DFT results

Compound & Symmetry & Case & Functional & Strain-induced change in total energy [meV/atom] & Direction-averaged in-plane stress σ$_{ip}$ (positive for tension) [GPa] \\
\hline
CdZn2S3 & P3m1 & +2.4% biaxial strain in the (11-20) plane, other dimensions held & Stillinger-Weber (force field) & 12.88 & 3.746 \\
InAlPSb & Pmm2 & (001) plane strained biaxially by -2% & r²SCAN & 6.662 & -1.989 \\